First-principles data

Compound  Space group  Case  experimental value  Functional  Remark  Result
HfNi2Si2  I4/mmm  at 5 GPa  -  DFT-PBEsol  -  lowest q = 0 optical phonon frequency ν_opt (minus sign if imaginary) 148.5 1/cm
trigonal Nb2WTiC4  No. 156  -  -  DFT-PBEsol  -  DOS near EF (about ±0.2 eV) 0.664 states/eV per atom
LuSc2Sn3O6  C2/m  -  -  SevenNet-l3i5 (machine-learned potential)  -  average volume per atom 15.6 Å^3/atom
Ag2GaInO4  P-3m1  -  -  PET-MAD-S 1.6 (machine-learned potential)  -  average volume per atom 13.3 Å^3/atom
MgGeN2  R3m  -  -  DFT-PBEsol  without LO-TO splitting  maximum zone-center phonon frequency (no LO-TO splitting) 822 1/cm
Sb2S2Se  R-3m  -  -  CHGNet 0.3.0+D3(BJ) (machine-learned potential)  -  average volume per atom 23.4 Å^3/atom
tetragonal Ba4Mg3ZnGe4  No. 121  -  -  DFT-PBEsol  -  isotropic aggregate VP 3.689 km s⁻¹; transverse acoustic velocity vT in polycrystalline form 2.204 km s⁻¹; Debye temperature from elastic constants 241.8 K
TeS2  P-3m1  +3% biaxial strain in the (0001) plane  -  r²SCAN+D3(BJ)  -  strain-induced change in total energy 15.05 meV per atom; avg. in-plane stress (+ = tension) 3.198 GPa
triclinic Cs2Na2ZrS3Se  No. 1  -  -  DFT-PBEsol  -  lowest q = 0 optical phonon frequency ν_opt (minus sign if imaginary) 32.17 1/cm; average ε∞ 3.275; zero-frequency electronic refractive index (directional average) 1.810
trigonal In4N2PSb  No. 156  -3% equibiaxial strain in (0001)  -  DFT-r2SCAN  -  average volume per atom 21.3 Å^3/atom
NiRe2O8  P-3m1  -  a = 5.669, c = 6.144 Å (trigonal)  r²SCAN+rVV10  -  unit-cell edge length a 5.643 angstrom; ρ_calc 5.630 g/cm³; mean NN distance 1.747 angstrom; minimum first-shell coordination distance d_min of Ni 1.989 angstrom; d_max from Ni to its first coordination shell 1.989 angstrom
RbNaZnS2  C2/c  on the lattice of CsNaZnS2  -  DFT-HSE06  -  theoretical band gap 3.20 eV